Simulation summary

Within HSE06, La$_{2}$ZnRuO$_{6}$ [P2$_{1}$/m] is found to have a calculated lowest direct bandgap of 1.86 eV.
Within HSE06, KBa$_{2}$BiO$_{5}$ [Immm] is found to have a calculated lowest direct bandgap of 2.97 eV, a calculated electronic band gap E$_{g}$ with SOC included of 2.97 eV and a calculated smallest direct gap including spin–orbit coupling (SOC) of 3.01 eV.
Cu2HgSiTeS3 [Cm] was studied in HSE06, where its calculated lowest direct bandgap equals 1.25 eV, its calculated electronic band gap E$_{g}$ with SOC included equals 1.21 eV and its calculated smallest direct gap including spin–orbit coupling (SOC) equals 1.21 eV.
LaIn(AsO4)2 [I-4] was studied in HSE06, where its calculated lowest direct bandgap equals 3.76 eV and its calculated electronic band gap E$_{g}$ with SOC included equals 3.75 eV.
Within r²SCAN+rVV10, BaMg2ZnSe4 [Cmcm] is found to have a calculated lowest direct bandgap of 2.53 eV.
Within HSE06, CuP2O6 [C2/c] is found to have a calculated lowest direct bandgap of 4.06 eV.
Within HSE06, Cs$_{6}$OBr$_{4}$ [R$\bar{3}$c] is found to have a calculated lowest direct bandgap of 3.14 eV and a calculated electronic band gap E$_{g}$ with SOC included of 3.14 eV.
KSnVSe$_{4}$ [Pm] was studied in HSE06, where its calculated lowest direct bandgap equals 1.37 eV and its calculated electronic band gap E$_{g}$ with SOC included equals 1.18 eV.
cubic perovskite Cl₃RbSr was studied in HSE06, where its calculated lowest direct bandgap equals 6.22 eV and its calculated electronic band gap E$_{g}$ with SOC included equals 5.98 eV.
Within HSE06, SrAcCrO$_{4}$ [I4mm] is found to have a calculated lowest direct bandgap of 4.04 eV and a calculated electronic band gap E$_{g}$ with SOC included of 3.91 eV.
La$_{2}$PdInO$_{6}$ [P2$_{1}$/c] was studied in HSE06, where its calculated lowest direct bandgap equals 1.80 eV.
Within r²SCAN, Cs$_{3}$Sr$_{2}$CaF$_{9}$ [P$\bar{3}$m1] is found to have a calculated lowest direct bandgap of 7.49 eV.
Within HSE06, Ca4PdN2 [Cmcm] is found to have a calculated lowest direct bandgap of 0.88 eV and a calculated electronic band gap E$_{g}$ with SOC included of 0.76 eV.
KTl2In3F12 [R-3m] was studied in HSE06, where its calculated lowest direct bandgap equals 5.29 eV, its calculated electronic band gap E$_{g}$ with SOC included equals 5.10 eV and its calculated smallest direct gap including spin–orbit coupling (SOC) equals 5.25 eV.
Ba2ZnF6 [Cmce] was studied in HSE06, where its calculated lowest direct bandgap equals 7.42 eV and its calculated electronic band gap E$_{g}$ with SOC included equals 7.42 eV.
Within HSE06, Bi$_{6}$ZnO$_{8}$(SO$_{4}$)$_{2}$ [C2] is found to have a calculated lowest direct bandgap of 4.32 eV, a calculated electronic band gap E$_{g}$ with SOC included of 3.87 eV and a calculated smallest direct gap including spin–orbit coupling (SOC) of 3.89 eV.